monoclinic BiSbTe$_3$ in P2/m, tellurium-site nitrogen (N$_\text{Te}$), ordered alloy, 2n, first shell of 1 Sb plus 2 Bi averaging 3.04 Å by HSE06 → minimum N–Sb interatomic distance in charge state -1 2.05 Å, off-center displacement of N (charge state -1) 0.98 Å